According to GGA-PBEsol, the (101̄0)-plane 180° domain wall of wz-GaN (zigzag inversion domain boundary of IDB* type, (0001) biaxial strain of +4%) (remark: not checked against measurements) has a DW energy of 248.6 mJ/m², a DW migration barrier (whole wall, one step) of 395.9 mJ/m² and a change in polarization across the domain wall of 240.2 μC/cm².
At the GGA-PBEsol level, the (010) 180° DW in polar Pca21-phase ZrO₂ (locally Pbca wall with reversed tetragonal pattern and polar layers in register, biaxial strain -3% across the polar axis) (remark: not checked against measurements; a lower form on the path isn't counted) shows a DW energy of -69.9 mJ/m² and a coherent wall-motion barrier per step with O passing through the cation plane of 142.1 mJ/m².